DFT results

Formula & System & Method & Remark & Result \\
\hline
monoclinic arsenic telluride & point defect W_i & DD-RSH-CAM & this charge state isn't settled & distance from the W atom to its nearest neighbour, Te (charge +4) 2.51 Å; distance from the W atom to its nearest neighbour, Te (charge +3) 2.50 Å; distance from the W atom to its nearest neighbour, As (charge +1) 2.55 Å; distance from the W atom to its nearest neighbour, As (charge 0) 2.55 Å \\
free-standing 2H-MoTe2 monolayer containing W_Mo beside V_Te & - & HSE06 & such sites, shapes and spins missed their lab check & distance from the W atom to its nearest neighbour, Te (charge -1) 2.68 Å; Bader charge of the W atom (charge -1) 0.59 e \\